crystal  space group  case  functional  remark  E_vac − E_F [eV]
InSnSb  R3m  (11-20) surface, 6.3 Å film  r²SCAN+SOC  -  4.10
NbNi2Al5  I4/mmm  (100) surface, 3.9 Å film  EV93  -  4.04
(0 1 0)-oriented orthorhombic Sn3Ge5C2 surface  Imm2, orthorhombic  7.7 Å film  DFT (r2SCAN)  -  4.46
(0 1 0)-oriented orthorhombic La5NiTe2 surface  Pbam, orthorhombic  12.5 Å film  DFT (r2SCAN)  -  2.76
(10-10)-oriented hexagonal Ca3AuIn3Ge2 surface  P-62m, hexagonal  12.7 Å film  hybrid DFT (HSE06)  -  3.20
(11-20)-oriented rhombohedral Ni2AuSn4 surface  R-3m, rhombohedral  4.2 Å film  DFT (PBEsol)  -  4.52
monoclinic VPt2S4Te2  C2/m, monoclinic  freestanding sheet, 1 layer  DFT (r2SCAN)  doubtful: the cells may differ in a second way, such as a distortion that only some of them made, so their differences needn't come from the stated change  5.41
Cr4GeC2As  P-6m2  (11-20) surface, 4.4 Å film  DFT (PBEsol)  -  4.44
(0 1 0)-oriented monoclinic Hf2Se3 surface  C2/c, monoclinic  16.7 Å film  hybrid DFT (HSE06)  -  3.95
(1 1 0)-oriented tetragonal Mg3Sc4Cu surface  P4/mmm, tetragonal  4.6 Å film  r²SCAN+D3(BJ)  -  3.50
(1 1 0)-oriented tetragonal Hf5In3 surface  P4/mmm, tetragonal  8.7 Å film  BLYP  -  3.20
FePTe  P21/c  (001) surface, 8.2 Å film  DFT (LDA)  -  4.93
(0 0 1)-oriented tetragonal TiTa surface  P4/nmm, tetragonal  19.3 Å film  r²SCAN+rVV10  -  3.37
LaYInGa  P4mm  (110) surface, 5.2 Å film  DFT (r2SCAN)  -  3.03
NiCuIn4  P4/mmm  (101) surface, 14.3 Å film  hybrid DFT (HSE06)  -  4.03
(0 1 0)-oriented monoclinic PtNi3 surface  C2/m, monoclinic  3.9 Å film  DFT (PBEsol)  -  4.85
(1 1 0)-oriented tetragonal Mg3Ir2Ag surface  P4/mmm, tetragonal  11.2 Å film  DFT (r2SCAN)  -  4.40
Co4Pd  R-3m  (10-11) surface, 6.6 Å film  DFT (PBEsol)  -  4.75
(1 0 0)-oriented tetragonal BaIrSnGe surface  P4/nmm, tetragonal  10.5 Å film  hybrid DFT (HSE06)  -  2.86
(1 1 0)-oriented orthorhombic Zr2InAl surface  Pmmm, orthorhombic  7.5 Å film  AM05  -  3.76
(1 1 0)-oriented tetragonal NbNi2Al surface  P4/mmm, tetragonal  5.9 Å film  DFT (PBEsol)  -  4.44
RhPdAs  -  (10-10) film, about 11 Å thick (on the ordered crystal's own axes)  SOGGA  -  4.70
(1 1 0)-oriented orthorhombic Sc3CP surface  Cmcm, orthorhombic  6.6 Å film  optPBE-vdW  -  3.48
Ca5PdAu4  -  (110) surface slab, about 8 Å thick  DFT (r2SCAN)  -  2.84
(1 0 1)-oriented tetragonal HfTa4Nb5 surface  P4/mmm, tetragonal  6.4 Å film  rev-vdW-DF2  -  4.02
(10-10)-oriented hexagonal ZrCoC surface  P-62m, hexagonal  20.6 Å film  hybrid DFT (HSE06)  doubtful: the cells may be in different spin or electronic states, so their differences needn't come from the stated change  3.50
(1 1 0)-oriented tetragonal MgLaSi2 surface  I41/amd, tetragonal  7.6 Å film  DFT (r2SCAN)  -  3.63
MgNi2Ga  -  (110) surface slab, about 8 Å thick, with Al for the outermost Ga  DFT (PBEsol)  -  4.33
LuNi  -  (010) surface slab, about 8 Å thick, with Sc for the outermost Lu  BEEF-vdW  -  3.89
(11-20)-oriented hexagonal Hf4AuC2P surface  P-6m2, hexagonal  5.0 Å film  DFT (r2SCAN)  -  3.74
Fe7Ni2  -  (0001) surface slab, about 7 Å thick ({111} on the underlying cubic axes), with Mn for the outermost Fe  DFT (LDA)  -  4.00
(10-10)-oriented hexagonal MnFeAs surface  P-62m, hexagonal  5.4 Å film  DFT (r2SCAN)  -  4.35